DFT results

formula, symmetry, case, method, remark, result
Ni6Y2B (111) surface, #225, 4.5-Å-thick slab, GGA-PBEsol, -, DOS within ~0.2 eV of EF 0.575 states/eV per atom
Rh3MgCa2 (10-10) surface, #194, 9.5-Å-thick slab, HSE, -, DOS within ~0.2 eV of EF 0.412 states/eV per atom
Bi7La3, -, "film with its surfaces parallel to the (010) planes, slab thickness of about 13 Å", BEEF-vdW, -, DOS within ~0.2 eV of EF 0.554 states/eV per atom
Sn3Pd2IrLa3 (10-10) surface, #189, 19.6-Å-thick slab, GGA-PBEsol, -, DOS within ~0.2 eV of EF 0.490 states/eV per atom
Pt2Fe (001) surface, #139, 5.7-Å-thick slab, r²SCAN, -, DOS within ~0.2 eV of EF 0.600 states/eV per atom; near-EF spin polarization -39.04 %; largest on-site spin moment 3.430 μB; μ_orb of the most magnetic element 0.021 μB
Bi2Fe, #140, -, r²SCAN, -, DOS within ~0.2 eV of EF 0.638 states/eV per atom; near-EF spin polarization -49.46 %; largest on-site spin moment 2.832 μB
BaSi (barium monosilicide), #62, "(010) surface, 6.1-Å-thick slab", HSE, -, DOS within ~0.2 eV of EF 0.820 states/eV per atom
InNi2PdSb (11-20) surface, #156, 4.2-Å-thick slab, r²SCAN, doubtful, DOS within ~0.2 eV of EF 0.780 states/eV per atom
Ag2Nb3, #139, -, HSE, -, DOS within ~0.2 eV of EF 0.529 states/eV per atom
Ni2PtRu (110) surface, #123, 7.4-Å-thick slab, HSE, -, DOS within ~0.2 eV of EF 0.820 states/eV per atom
Sn2Sc6N (111) surface, #225, 10.3-Å-thick slab, r²SCAN, -, DOS within ~0.2 eV of EF 1.186 states/eV per atom
Sn2RhCa, #63, -, r²SCAN, -, DOS within ~0.2 eV of EF 0.381 states/eV per atom